ScTaC2 (R3m) | SevenNet-0 (machine-learned potential) (remark: doubtful: the cell is unstable against strain in DFT) | isotropic shear modulus μ (Hill approximation) 84.96 GPa | Young's modulus (Voigt–Reuss–Hill average) 223.8 GPa | C11 319.7 GPa | C12 129.8 GPa | C13 147.5 GPa | C33 348.6 GPa